First-principles data

NiFeTeO6 [P4_2nm]; r²SCAN+U; volume 10.5 Å³ per atom
rubidium potassium molybdenum sulfide RbK2MoS4 [C2]; r²SCAN+rVV10; volume 28.9 Å³ per atom
Y3Ag4InS8 [R-3m]; r²SCAN+rVV10; volume 20.8 Å³ per atom
cesium thallium lanthanum bromide Cs2TlLaBr6 [P2_1/c]; r²SCAN+rVV10; volume 40.9 Å³ per atom
Sc2PtGa3 intermetallic [Fmmm]; r²SCAN; volume 17.4 Å³ per atom
Fr5CuPoO2 [P4/mmm]; r²SCAN+rVV10; volume 39.5 Å³ per atom
Ni5PdPt6 intermetallic [Immm]; r²SCAN; volume 13.5 Å³ per atom
sodium lead iodide Na2PbI4 [Cmmm]; r²SCAN+rVV10; volume 37.4 Å³ per atom